First-principles data

r2SCAN+rVV10 gives a •Si≡O_3 centre near the Si(001)/SiO₂ interface (model 4) (3.3 Å into the amorphous SiO2 from interface 1, total charge 0, reaction: Si• + HF → Si-F + H) (remark: one path at one site in one model; the released atom ends up bonded, not free; not checked against measurements) a relative energy of the transition state (zero: separated neutral dangling bond and HF gas molecule) of 0.33 eV.